{"compound": "orthorhombic Ca3Mg3Ge2O2", "space_group": "Fmm2", "method": "MACE-MPA-0 (machine-learned potential)", "remark": "doubtful", "excess enthalpy over a mechanical mixture of Imma Ca3GeO and Imma Mg3GeO [meV per atom]": -5.971}